{"compound": "spinel MgCo2O4", "method": "r2SCAN", "density ρ [g/cc]": 5.19, "energy relative to competing phases [meV atom⁻¹]": -36, "cohesive energy of the solid [eV per atom]": 5.03}
{"compound": "rhombohedral RbDyO2", "space_group": "R-3m, #166", "method": "r2SCAN", "density ρ [g/cc]": 6.81, "energy relative to competing phases [meV atom⁻¹]": -110}
{"compound": "tetragonal Ba2LaPt", "space_group": "P4/nmm, #129", "method": "r2SCAN", "density ρ [g/cc]": 5.49, "energy relative to competing phases [meV atom⁻¹]": 4, "cohesive energy of the solid [eV per atom]": 4.05, "DOS at the Fermi level [per eV per atom]": 0.55}
{"compound": "Li4TiO4", "space_group": "Cmcm", "method": "r2SCAN+rVV10", "density ρ [g/cc]": 2.64, "energy relative to competing phases [meV atom⁻¹]": 4, "cohesive energy of the solid [eV per atom]": 5.14}
{"compound": "orthorhombic BaPd2Al5", "space_group": "Immm, #71", "method": "r2SCAN", "density ρ [g/cc]": 5.07, "energy relative to competing phases [meV atom⁻¹]": -19, "cohesive energy of the solid [eV per atom]": 4.16, "DOS at the Fermi level [per eV per atom]": 0.30}
{"compound": "monoclinic InSbSe", "space_group": "P21/m, #11", "method": "r2SCAN+rVV10", "density ρ [g/cc]": 5.97, "energy relative to competing phases [meV atom⁻¹]": -9, "cohesive energy of the solid [eV per atom]": 3.16}
{"compound": "Fe6Si2B", "space_group": "P-62m", "method": "r2SCAN", "density ρ [g/cc]": 6.94, "energy relative to competing phases [meV atom⁻¹]": -21, "cohesive energy of the solid [eV per atom]": 5.10, "DOS at the Fermi level [per eV per atom]": 0.36}
{"compound": "famatinite-type InGa3P4", "method": "r2SCAN", "density ρ [g/cc]": 4.32, "energy relative to competing phases [meV atom⁻¹]": 15, "cohesive energy of the solid [eV per atom]": 3.53}